Computed values

According to DFT (LDA), RbLiMg3O4 in Cm, No. 8 has a CBM effective mass of 0.36 m_e.